{"formula": "beta-silicon carbide", "case": "point defect Au_Si, most stable configuration of each charge state", "xc": "DD-r2SCAN", "remark": "the spin is unsure; not checked against measurements", "trace of the relaxation volume tensor for q = -1, EF at the VBM [Å^3]": 9.4, "trace of the relaxation volume tensor for q = -1, EF at the CBM [Å^3]": 9.7, "biaxial strain coefficient of the formation energy ((001) plane, tensile strain positive) in charge state -1, Fermi energy at the valence-band maximum [meV/%]": -186, "lowest slope of formation energy vs. tensile strain among defect orientations, uniaxial stress along [110], charge -1, Fermi level at the valence band maximum [meV/%]": -124, "strain coefficient of the formation energy (tension positive) for uniaxial loading along [110] with free lateral relaxation, most positive over orientations, charge -1, Fermi level at EV [meV/%]": -73}
{"formula": "amorphous GeSe2", "case": "one Ne atom, at one cell's lowest site, centred 3.36 Å from the nearest atom of the undisturbed glass, closest contact Ne to Se 3.37 Å", "xc": "r2SCAN+rVV10", "remark": "not checked against measurements; a learned potential made the glass", "gas insertion energy E_ins (w.r.t. the free gas, negative for binding) [eV]": -0.13, "ZPE correction to E_sol [eV]": 0.01}
{"formula": "unsupported (110) slab of rutile TiO2 (space group P42/mnm) containing 6 cation layers", "case": "p(2×1), clean surfaces, 1 substitutional La at Ti sites with 1 F at O sites per 38 Å² cell, dopants in the surface cation layer", "xc": "r2SCAN on r2SCAN+rVV10 geometries", "remark": "the same calculation in r2SCAN+rVV10 missed its lab check", "segregation energy E_seg relative to the centre of the film (negative if favourable) [eV per La]": -1.713}
{"formula": "sapphire (aluminum oxide)", "case": "V_Al–Ca_Al, charge -3, spin 1/2, about C1 symmetry, nucleus: Ca with 6 O at 2.07 to 2.35 Å, part of the defect, 2.07 Å from the atom with the most spin", "xc": "DD-PBE0 on HSE06 geometries", "⁴³Ca quadrupolar coupling constant CQ [MHz]": -4.12, "atomic spin population (Voronoi partitioning) [electrons]": 0.016}
{"formula": "Ti-doped antipolar orthorhombic Pbca HfO2 with 12.5% of the cation sites occupied by Ti", "case": "in-plane lattice fixed to the polar phase's (111) plane at +2% biaxial strain, most stable orientation of this phase, one Hf28Ti4O64 special quasirandom structure", "xc": "r2SCAN+rVV10", "mean net Bader charge of Ti [e]": 2.36, "mean net Bader charge of Hf [e]": 2.73, "mean net Bader charge of O [e]": -1.34}
{"formula": "missing O atom near the interface of amorphous La2O3 with amorphous HfO2", "case": "distance to interface 2 = 0.4 Å, in a-HfO2, nearest neighbors 3 × Hf, 1 × La", "xc": "HISS", "remark": "one site in one model; not converged with the cell's size; a lower structure may be missing; the same calculation in HSE06 missed its lab check", "E(+2/0) − EV, with EV of amorphous La2O3 [eV]": 4.20}
{"formula": "CH2NN adsorbed on the Pt(111) surface", "xc": "optB88-vdW//rev-vdW-DF2", "remark": "the same calculation in rev-vdW-DF2 missed its lab check", "E_f [CH4(g)/NH3(g)/H2(g) reference] [eV]": 2.89}
{"formula": "aluminum nitride", "case": "point defect Ir_Al, charge -2, spin 1, about C3v symmetry, nucleus: Al with 4 N at 1.83 to 1.93 Å, 3.09 Å from the atom with the most spin, mean of 6 alike", "xc": "DD-PBE0 on HSE06 geometries", "²⁷Al quadrupolar coupling constant [MHz]": -7.05, "atomic spin population (Voronoi partitioning) [electrons]": 0.014}
{"formula": "low-density amorphous InGaZnO4 (5.24 g/cm³)", "case": "In atom (bonded to 5 O; 3.73 Å from the defect) at interstitial H (charge +1; as a hydroxyl; nearest metals Zn at 2.4 Å, Zn at 2.4 Å, Zn at 2.7 Å, In at 2.8 Å and Ga at 2.9 Å)", "xc": "HSE06 on r2SCAN geometries", "remark": "such values missed their lab check, which had only other elements; a learned potential made the glass; includes a lasting rearrangement of the glass; the sign means little, as η is near 1", "¹¹⁵In quadrupolar coupling constant C_Q [MHz]": 239}
{"formula": "RhAl(110)/w-ZnO(0001)/RhAl(110) heterostructure under short-circuit boundary conditions", "case": "CsCl-structure RhAl strained onto a film of 8 cation planes, atomically abrupt contacts, single-domain state, plane numbering follows the polarization direction", "xc": "r2SCAN+rVV10", "remark": "not checked against measurements; the electrode is strained by up to 6.0%", "out-of-plane polar off-centering of cations relative to anions in cation plane 1 [Å]": 0.66, "out-of-plane polar off-centering of cations relative to anions in cation plane 2 [Å]": 0.66, "out-of-plane polar off-centering of cations relative to anions in cation plane 3 [Å]": 0.65, "out-of-plane polar off-centering of cations relative to anions in cation plane 4 [Å]": 0.64, "out-of-plane polar off-centering of cations relative to anions in cation plane 5 [Å]": 0.64, "out-of-plane polar off-centering of cations relative to anions in cation plane 6 [Å]": 0.64}
{"formula": "titanium trialuminide", "sg": "I4/mmm, tetragonal", "case": "point defect Cr_Al, most favorable crystallographically distinct site, rich conditions limited only by the pure elements or spontaneous vacancies, no other intermetallics or compounds included", "xc": "RPBE on r2SCAN geometries", "remark": "not checked against measurements", "defect formation energy of dissolved Cr, Ti-rich chemical potentials, bulk Cr reference [eV]": 0.80, "defect formation energy of dissolved Cr, Al-rich chemical potentials, bulk Cr reference [eV]": 1.32}
{"formula": "amorphous In-Zn oxide (In:Zn = 2:1)", "case": "Zn atom (bonded to 4 O at 1.97 to 2.01 Å), defect-free, quenched sample 6", "xc": "LAK on r2SCAN geometries", "remark": "such values missed their lab check; a learned potential made the glass", "⁶⁷Zn quadrupolar coupling constant C_Q [MHz]": -16.0}
{"formula": "Cu", "sg": "Fm-3m", "case": "solute Pb on the (111) surface, unreconstructed, with the A step (close-packed, with a square microfacet), on the vicinal (557) surface with terraces 12.4 Å wide, one Pb per 7.6 Å of step, with Pb attached to the step as an adatom", "xc": "GGA-PBEsol", "remark": "converged only to about 0.04 eV", "change in work function (Φ − Φ_clean) [eV]": -0.12}
{"formula": "Zr migration along the hcp Ru (11-22)[1-100] symmetric tilt GB", "xc": "GGA-PBEsol", "remark": "the same calculation in r2SCAN missed its lab check", "E(substitutional Zr) − E(most stable Zr state there) [eV]": 0.00, "relative stability of the Zr_Ru–V_Ru pair (energy above the most stable Zr state there) [eV]": 1.52}
{"formula": "anatase titanium dioxide", "case": "point defect Al_Ti, μ_tot(q = +1) = 2 μB, μ_tot(q = 0) = 1 μB", "xc": "r2SCAN + one-dimensional multiphonon theory with HSE06 coupling", "remark": "the same atoms are lower as another defect; one charge would lose its carrier to a band; from an extrapolated curve; other routes probably dominate; such values missed their lab check badly, and real capture can be far faster", "σn(T = 300 K) for direct multiphonon capture of an electron at a defect of charge +1 [cm²]": 5.1e-23}
{"formula": "pre-reaction complex of the gas-phase ligand exchange WO2(CH3)Cl + Al(CH3)3 → WO2(CH3)2 + Al(CH3)2Cl", "case": "spin multiplicity 1", "xc": "ωB97M-V//ωB97X-D3(BJ)", "remark": "not checked against measurements", "H − H(separated reactants) at 298 K [kJ mol⁻¹]": -74.4}
{"formula": "an O vacancy with added 2 H near the interface of monoclinic HfO2(001) on amorphous SiO2", "case": "2.0 Å into the amorphous SiO2 from interface 1", "xc": "HSE", "remark": "one site in one model; a nearby site is lower; a lower state of another sort isn't counted; not checked against measurements", "total detachment energy of 2 H to free atoms at unchanged charge state 0 [eV]": 4.91, "binding energy (positive if bound) relative to 2 free H atoms (Fermi level at the CBM of monoclinic HfO2) [eV]": 4.91}
{"formula": "splitting of surface-bound SiH2I2 into adsorbed SiHI2 and one hydrogen adatom on the silicon-terminated (110) face of Mo3Si precovered with 8.9 chlorine atoms per square nanometer", "case": "supercell area of 1.35 nm²", "xc": "harmonic transition-state theory on optB88-vdW//rev-vdW-DF2", "remark": "the same calculation in rev-vdW-DF2 missed its lab check on clean surfaces' barriers; the surface itself rearranges; the barrier may be too high, as the path starts above the reactants' lowest state; the layer rearranges into a higher form than its reference, and a lower one may exist", "base-10 logarithm of the per-site reverse rate constant in s⁻¹ at 300 °C and unit coverages": -3.4}
{"formula": "2H-MoSe2 (P63/mmc) with Ti on 4.17% of the Mo sites (6.7×10²⁰ cm⁻³)", "case": "bulk layered crystal, periodic array of neutral dopants, at the undoped r2SCAN+rVV10 lattice", "xc": "r2SCAN+rVV10", "remark": "not checked against measurements; rough, as the carriers share unlike valleys", "average linear lattice strain if the cell were allowed to relax [%]": -0.017, "lattice strain Δc/c₀ at zero stress [%]": -0.845, "lattice strain perpendicular to the c axis upon cell relaxation [%]": 0.397, "relative change in lattice parameter per unit dopant concentration [Å^3]": -0.25, "theoretical band gap change due to dopant-induced lattice strain alone [eV]": -0.049}
{"formula": "O adsorbed on clean cubic TaN(100), coverage 20.8 nm⁻²", "case": "removal of one surface atom as NO(g), 0.77 nm² supercell", "xc": "r2SCAN+rVV10", "remark": "not checked against measurements; a rebuilt layer, which a real surface needn't reach; an upper bound; r2SCAN+rVV10's magnetism here may be an artefact; the slab may be too thin; the starting surface has a lower form", "E_rem, lowest value among the sites found, any ligands sourced from the surface [eV]": 8.95}
{"formula": "α-cristobalite SiO2(101) surface with 4.9 single silanol groups per nm²", "case": "band of the Hf-N stretch of N bonded to two C and Hf (mixed with the rock of CH3 bonded to N; symmetric N-C stretch of CH3 bonded to N; the higher in wavenumber of 2 such; one mode per cell) at the reacting site after the step O-H* + HfCp(NMe2)3 → O-Hf(C5H5)(NMe2)2* + HNMe2, 1.6 nm² surface cell", "xc": "GGA-PBEsol", "remark": "not checked against measurements; the product may have lower forms", "IR intensity per cell with the field normal to the surface [km/mol]": 0.6}
{"formula": "thermal ALD of TiSi2 on Si-terminated C49-TiSi2(021) (axes a < c < b) from TiI4, then Si2Cl6, then H2", "case": "doses: 10 Pa for 2 s then 100 Pa for 10 s then 100 Pa for 10 s, with 5 s purges", "xc": "a mean-field microkinetic model on RPBE//rev-vdW-DF2 (worse than guessing on published processes)", "remark": "this model missed its lab check; no growth of TiSi2; that may be false, as this functional puts deposition too far uphill", "net Si GPC at 100 °C [atoms/nm²]": 0.00, "net Ti GPC at 100 °C [atoms/nm²]": 0.00, "net Si GPC at 200 °C [atoms/nm²]": 0.00, "net Ti GPC at 200 °C [atoms/nm²]": -0.013, "net Si GPC at 300 °C [atoms/nm²]": -0.036, "net Ti GPC at 300 °C [atoms/nm²]": -0.018}
{"formula": "Ge4Se3S", "sg": "P-1, triclinic", "case": "point defect Ti_Ge, ordered alloy, Wyckoff position 2i with 1 S and 2 Se neighbors at an average distance of 2.53 Å", "xc": "DD-RSH-CAM", "remark": "unreliable, as a larger cell changes the relaxation energy greatly; this method missed its lab check on levels", "Franck-Condon shift dFC for capture of an electron by a center of charge +1 [eV]": 0.21, "average vibrational quantum for electron capture by a centre of charge +1 [meV]": 28}
{"formula": "wurtzite ZnO", "sg": "P63mc", "case": "N on O's site, neutral, 1 unpaired electron, 1e20 defects/cm³", "xc": "PBEsol (partly with r2SCAN force constants) + T-matrix and Boltzmann transport", "remark": "the same calculation in r2SCAN missed its lab check; leaves out scattering by the defect's spin or reorientation; the change in the bonds probably reaches beyond the atoms calculated; the longest shear waves are probably too slow; sensitive to a small gap between the defect's levels", "mean rate of pure mass-difference scattering of phonons by defects at 0.5 THz [ns⁻¹]": 1.1e-05, "mean rate of pure mass-difference scattering of phonons by defects at 1 THz [ns⁻¹]": 0.00016}